First-principles data

1. TiHfS₄ (space group P2₁2₁2): GLLB-SC calculated energy gap 1.2 eV
2. MgC₂(001) slab (space group I4/mmm), 14.1 Å thin film: PBEsol (remark: doubtful: it includes the strain energy of another functional's geometry) γ_surf 1.2 J/m^2
3. Se (space group P3₁21): PBE+D3(BJ) electron effective mass m* 0.10 m_e
4. Mo₃S₄SeTe (space group Cm), two-dimensional structure, number of layers: 1: optB86b-vdW (remark: doubtful) ionisation energy 5.5 eV
5. wurtzite AlN(101̄0) slab (space group P6₃mc), 5.4 Å thin film: PBE+D3(BJ) electron affinity 3.2 eV [lab value: AlN (wurtzite, P63mc): electron affinity 1.9 eV (298 K)]
6. NbHfO₄(001) slab (space group P2₁/c), 10.6 Å thin film: PBE electron affinity 3.6 eV
7. MnCdTe₂ (space group P3̄m1): MACE-MPA-0 (machine-learned potential) (remark: without LO-TO splitting) top zone-centre optical mode 136 1/cm
8. Bi₂NiPd(112̄0) slab (space group P3̄m1), 4.3 Å thin film: PBE calculated energy gap 0.0 eV